First-principles data

| Compound | System | Method | Remark | Result |
|---|---|---|---|---|
| otherwise hydrogen-terminated Si(001) 2x1 surface | reaction GeH3* + H* → GeH2* + H2(g) (elimination from an adsorbed fragment; the group's H leaves with the other site's H) at neighbouring atoms of two dimers in one row (Si-GeH3 and Si-H), 2.36 nm² cell | transition-state theory on rev-vdW-DF2//r²SCAN+rVV10 | not checked against measurements | log10 of the rate constant of crossing the barrier in s⁻¹ (400 °C) -6.0; log10 of the rate constant of crossing the barrier in s⁻¹ (600 °C) -1.6; log10 of the rate constant of crossing the barrier in s⁻¹ (800 °C) 1.2; log10 of the rate constant of crossing the barrier in s⁻¹ (1000 °C) 3.1 |
| 4H-SiC(0001), with one OH on each top Si atom | etch step (*C)3Si(OH) + HF(g) + HF(g) → (*C)3SiF + HF(g) + H2O(g) (HF replacing OH, with a second HF as the proton's relay), 0.98 nm² cell | transition-state theory on rev-vdW-DF2//r²SCAN+rVV10 | r2SCAN+rVV10 missed its lab check on barriers; on the hexagonally stacked one of this polytype's two terraces | log10 of the rate constant of crossing the barrier in s⁻¹ (from the adsorbed state, 25 °C) -19.3; log10 of the rate constant of crossing the barrier in s⁻¹ (from the adsorbed state, 250 °C) -6.2; log10 of the rate constant of crossing the barrier in s⁻¹ (from the adsorbed state, 600 °C) 0.7 |
| α-cristobalite SiO2(101) surface with a single-silanol density of 4.9 nm⁻² | reaction O-Si(nPr)Cl2* + H2O → O-SiCl2(OH)* + C3H8 (co-reactant's ligand exchange; following O-H* + Si(nPr)Cl3 → O-Si(nPr)Cl2* + HCl; the grafted Si is bonded to one O of the surface), 1.63 nm² cell | transition-state theory on ωB97M-V//r²SCAN+rVV10 with a CCSD(T) cluster correction | r2SCAN+rVV10 missed its lab check on barriers; a higher saddle may lie on the way | log10 of the rate constant of crossing the barrier in s⁻¹ (from the adsorbed state, 300 °C) -9.2; log10 of the rate constant of crossing the barrier in s⁻¹ (from the adsorbed state, 400 °C) -6.2 |
| otherwise H-covered AlN(0001)-2×2 with N adatoms | reaction NH2* + H* → NH3(g) (recombinative desorption) at an adatom and the nearest rest atom (N-H and Al-NH2), 1.00 nm² cell | transition-state theory on RPBE//r²SCAN+rVV10 | r2SCAN+rVV10 missed its lab check on barriers; the products lie above the transition state | log10 of the rate constant of crossing the barrier in s⁻¹ (1100 °C) 5.5; log10 of the rate constant of crossing the barrier in s⁻¹ (1350 °C) 6.6; log10 of the rate constant of crossing the barrier in s⁻¹ (1600 °C) 7.4 |